Simulation summary

1. α-quartz SiO2(0001) with 9.7 geminal silanols per nm², then modified (added HF: 0.7 per nm²), recoil ejection of SiF(OH) from the surface, kick along the outward normal to the group SiF(OH) as a whole, which has 2 Si-O bonds to the surface and whose Si lies 3.17 Å below the highest atom, 1.44 nm² cell at 0 K: PBEsol on r2SCAN geometries (remark: not checked against measurements) energy required to fully detach neutral SiF(OH) without re-optimisation of either fragment 11.09 eV
2. the first transition state in the aqueous cleavage of the Si-O bond of Si(CH3)2(OH)-OSiH3 (a cluster model of a low-k organosilicate) by OH⁻ with N(CH3)4⁺, 3 further explicit waters, etchant at 1 mol/L, its parts already together, associative path; at this point: Si-O forms: ωB97M-V/SMD//B3LYP-D4 Si-O WBO (bond to leaving group) 0.63, partial charge on the central Si from IAO population analysis 1.67 e, intrinsic atomic orbital (IAO) charge of the departing oxygen -1.03 e, Wiberg index for the partially formed Si-O bond 0.16
3. CdTe (F-43m) with Sb replacing 3.12% of the Te atoms (4.5×10²⁰ cm⁻³), periodic array of neutral dopants, at the undoped r2SCAN+rVV10 lattice, no spin-orbit coupling: HSE06 on r2SCAN geometries (remark: this method missed its lab check) BM shift (undoped host, RBA, same hole density p) 0.262 eV, conductivity effective mass of the undoped host with the same number of holes in the rigid-band model 0.593 m_e, bare plasma energy for the same number of holes in the rigid bands of the undoped host 1.02 eV
4. baddeleyite (zirconium(IV) oxide), vacancy on the O sublattice paired with Zr-site Ti, charge +1, spin 1/2, on the O site with 3 Zr at a mean 2.09 Å, about C1 symmetry, nucleus: Zr with 6 O at 2.00 to 2.25 Å, 3.59 Å from the atom with the most spin: HSE (remark: hardly checked against measurements for such a metal; the isotropic part lacks core polarization) Zr-91 spin-dipolar hyperfine constant A_dip (A∥ = A_iso + 2A_dip) -0.90 MHz